DFT results

Q: What does r²SCAN give for Pb2GeSiO6 in P-1?
A: The theoretical density is 7.01 g/cm^3 and the atomisation energy per atom is 5.04 eV/atom.